{"compound": "Ga₃PSb₂", "space_group": "C222₁", "method": "MACE-MPA-0 (machine-learned potential)", "cell volume per atom [Å^3/atom]": 26.3}
{"compound": "ordered Sn₀.₅Ge₁.₅SiN₄", "space_group": "Pm", "system": "+1.6% uniaxial strain along [100]", "method": "PBE+D3(BJ)", "conduction-band effective mass [m₀]": 0.31}